Computed values

TaVW4Mo2 in P-4m2; r2SCAN+D3(BJ); formation energy per atom -0.1 eV/atom
KCoO2 in P4/nmm; HSE06 (remark: not the ground state); cell length a 3.806 Å; c 8.004 Å; D_calc 3.725 g/cc; avg. NN distance rNN 2.047 Å [measured: a = 3.81, c = 7.91 Å (tetragonal, powder diffraction), density = 3.65 g/cm³ (tetragonal, powder, directly measured, not X-ray density)]
MgCdHg2S4 in Cm; PBEsol (remark: without LO-TO splitting); highest optical phonon frequency at Γ 333 cm⁻¹
KBa2AsO5 in Immm; SevenNet-l3i5 (machine-learned potential); Voigt–Reuss–Hill shear modulus 29.15 GPa; Young's modulus (Voigt–Reuss–Hill average) 75.35 GPa; Poisson's ratio (Voigt–Reuss–Hill average) 0.292; vL (polycrystal) 4.442 km/s; polycrystalline shear wave velocity 2.406 km/s; θD^el 309.9 K
InGaAl3Sb5 in Imm2; HSE06; theoretical Eg 1.3 eV
TiPt2Se6 in P-3m1, at 8 gigapascals; r2SCAN+D3(BJ) (remark: without LO-TO splitting); highest optical phonon frequency at Γ 322 cm⁻¹
NaYS2 in I41/amd; PBEsol; lowest zone-centre optic mode frequency (negative when imaginary) 94.70 cm⁻¹; average high-frequency dielectric constant 5.833; orientationally averaged refractive index in the long-wavelength limit 2.415; birefringence (ne − no) -0.061
BaSr3Al8 in P3m1; HISS+SOC; density of electronic states g(E) within roughly 0.4 eV on either side of the Fermi level 0.395 states/eV per atom
Nb4VW3Al4 in P2/m; r2SCAN; formation energy per atom -0.2 eV/atom
TaNiAl2 in P4/mmm; PET-OMat-S (machine-learned potential); formation energy per atom -0.5 eV/atom
Ba2Sn3O8 in C2/m; PBEsol+D3; lowest zone-centre optic mode frequency (negative when imaginary) 91.81 cm⁻¹
NiCu4Sn in F-43m; PET-OMat-S (machine-learned potential); vL (polycrystal) 4.364 km/s; polycrystalline shear wave velocity 1.900 km/s; θD^el 268.4 K
V2TiSiC4 in P3m1, +2.25% uniaxial strain along [0001]; MS-PBEl; density of electronic states g(E) within roughly 0.2 eV on either side of the Fermi level 0.473 states/eV per atom; elastic strain energy 4.486 meV atom⁻¹; applied uniaxial stress (σ > 0 for tension) 5.431 GPa
K2ZrClI3Br2 in Cm; r2SCAN; frequency of the highest optical mode at Γ in the computed cell 292.7 cm⁻¹
Mg3PtAl3Ge2 in P-62m; r2SCAN; density of electronic states g(E) within roughly 0.2 eV on either side of the Fermi level 0.202 states/eV per atom
Ca2CuZnO4 in P4/mmm; r2SCAN; density of electronic states g(E) within roughly 0.2 eV on either side of the Fermi level 0.096 states/eV per atom
CaMg2CdO4 in Cmmm; HSE06; average electron effective mass 0.31 m_0
CaScAu2Ga2 in P-3m1, at 2 gigapascals; HSE06; density of electronic states g(E) within roughly 0.2 eV on either side of the Fermi level 0.329 states/eV per atom
ZrSn2S3Se3 in P3m1; PET-OMat-S+D3(BJ) (machine-learned potential); incompressibility 34 GPa
NiCu3 in Pmmm; EAM (force field); average volume per atom 12 A^3/atom
CaPd3B in P4mm; LDA (VWN); density of electronic states g(E) within roughly 0.2 eV on either side of the Fermi level 0.361 states/eV per atom
Ti2CoIn in F-43m; TASK (remark: doubtful); density of electronic states g(E) within roughly 0.2 eV on either side of the Fermi level 0.629 states/eV per atom; average Fermi velocity 2.034 10⁵ m/s; spin polarisation in the vicinity of the Fermi level 90.14 %; highest spin magnetic moment among all atomic sites 1.650 Bohr magnetons
Cs2SeCl4Br2 in I4/mmm; LDA; average electron effective mass 0.54 m_0
Mg6SO3Se2 in P1; SCAN+rVV10; average volume per atom 17 A^3/atom